Task: estimate the HSE06 result for a C interstitial defect (C$_{\mathrm{i}}$) in B3 aluminum arsenide (in the lowest form on its migration path) (remark: a rival form or path lies close; not checked against measurements).
Answer: lowest principal value of the elastic dipole (positive if it expands the crystal) (charge -2, Fermi level at the valence band top) -7.0 eV, middle principal value of the elastic dipole (positive if it expands the crystal) (charge -2, Fermi level at the valence band top) -3.6 eV and highest principal value of the elastic dipole (positive if it expands the crystal) (charge -2, Fermi level at the valence band top) 14.5 eV

Q: What does r2SCAN give for an O-on-P substitution (O$_{\mathrm{P}}$) in cubic indium phosphide (space group F-43m) (charge +1, Td symmetry, atom: the defect's O, with 4 In as neighbours)?
A: The on-site force constant (stiffest axis, with all other atoms held) is 4.32 eV/Å², the on-site force constant (middle axis, with all other atoms held) is 4.30 eV/Å² and the on-site force constant (softest axis, with all other atoms held) is 4.28 eV/Å².

Q: What does HSE06+D3(BJ)//r2SCAN+rVV10 give for In_6 supported on CH$_{3}$-passivated Si(111), every top-layer Si atom capped by a single CH$_{3}$ (unreacted with the surface) (remark: the same calculation in r2SCAN+rVV10 missed its lab check; may include a change of the surface itself)?
A: The energy of the heaped or upright form less the flat-lying form is -0.15 eV.

Q: What does ωB97M-V//r2SCAN+rVV10 give for the reaction O-Ge(OMe)3* + Sb(SiMe3)3 → O-Ge(OMe)2(Sb(SiMe3)2)* + SiMe3(OMe) (ligand swap with a co-reactant; following O-H* + Ge(OMe)4 → O-Ge(OMe)3* + MeOH; the grafted Ge is bonded to one O of the surface) on α-cristobalite SiO$_{2}$(101) surface with a single-silanol density of 4.9 nm⁻² (1.63 nm² cell) (remark: not checked against measurements)?
A: The adsorption energy before reaction (negative if bound) is -0.83 eV, the reaction energy (from the separated reactants to the separated products) is -1.45 eV, the reaction energy (from the separated reactants to the separated products, at the best site found) is -1.63 eV, the reaction energy (from the separated reactants to the adsorbed products, before desorption) is -1.87 eV and the desorption energy of the gaseous product is 0.42 eV.